crystal & space group & case & theory & result \\
\hline
cubic AlCl6Cs2Li & Fm-3m & biaxially strained by +2.25% in the (111) plane, cell otherwise fixed & PBEsol & theoretical bandgap energy 3.85 eV \\
Ag3SO4F & P-43m & - & SevenNet-0 (machine-learned potential) & compression modulus 53 GPa \\